DFT results

Within r2SCAN meta-GGA, Ni at the Σ5 (210)[001] symmetric tilt grain boundary of Al (fcc) (solute in interstitial positions, 1.12 per nm² of boundary area) is found to have a shortest nickel-aluminum distance of 2.40 Å and a normal expansion relative to the clean grain boundary of 0.05 Å.